First-principles data

- PdCu₁₅ (space group P6̄m2): GGA-PBEsol B0 169 GPa
- ordered Sn₀.₅Si₀.₅O₂ (space group Cmmm): MACE-MPA-0 (machine-learned potential) B0 227 GPa
- Ba₂Al₂O₅ (space group P4/mmm), at 20 GPa: HSE B0 222 GPa
- PSnF7 (space group P-1): r2SCAN+rVV10 B0 27 GPa